Task: estimate the HSE06-D3(BJ)//r²SCAN+rVV10 result for the reaction Cl* + H* → HCl(g) (recombinative desorption) at two neighbouring rebonded atoms at a step's foot (Si-Cl and Ge-H) on otherwise clean Si(001)-(2×1) with rebonded SB step edges (periodic surface cell, 4.73 nm²) (remark: r2SCAN+rVV10 missed its lab check on barriers; a structure isn't fully relaxed; no saddle was found; the steps were kept buckled, though a level form with spins is lower in some methods).
Answer: forward reaction barrier, E<sub>a</sub>,fwd 2.57 eV

Task: estimate the optB88-vdW//r²SCAN+rVV10 result for the reaction O-H* + Hf(NO3)4 → O-Hf(NO3)3* + HNO3 on a-HfO<sub>2</sub> with a surface OH coverage of 6.7 per nm² (simulation cell cross-section 1.19 nm²) (remark: r2SCAN+rVV10 missed its lab check on barriers; a lower, reacted state exists; one patch of a glass that a learned potential made).
Answer: activation barrier relative to the adsorbed state 0.86 eV

Q: What does RPBE//r²SCAN+rVV10 give for the reaction P(SiH3)3(g) → P(SiH3)2* + SiH3* (dissociative adsorption) at two neighbouring rebonded atoms at a step's foot (bare Si and bare Si) on otherwise H-terminated Si(001)-(2×1) with rebonded SB steps (periodic surface cell, 4.73 nm²) (remark: r2SCAN+rVV10 missed its lab check on barriers)?
A: The E<sub>a</sub> from the adsorbed state is 0.10 eV, the transition state energy with respect to the isolated reactants is -0.36 eV and the reverse reaction barrier is 1.46 eV.

Q: What does HSE06-D3(BJ)//r²SCAN+rVV10 give for the reaction O-Ta(NMe2)4* + H → O-Ta(NMe2)3(NMeCH2)* + H2 (hydrogen abstraction by a radical; following O-H* + Ta(NMe2)5 → O-Ta(NMe2)4* + HNMe2; the grafted Ta is bonded to one O of the surface) on silanol-terminated SiO<sub>2</sub>(101) in the α-cristobalite structure, α<sub>OH</sub> = 4.9 OH/nm² (single silanols only) (periodic surface cell, 1.63 nm²) (remark: not checked against measurements)?
A: The E<sub>a</sub> from the adsorbed state is 0.03 eV, the transition state energy with respect to the isolated reactants is 0.09 eV, the reverse activation barrier measured from the adsorbed final state is 0.77 eV and the max(E<sub>j</sub> − E<sub>i</sub>) over all states i and later states j of the reaction path, including the desorbed state is 0.09 eV.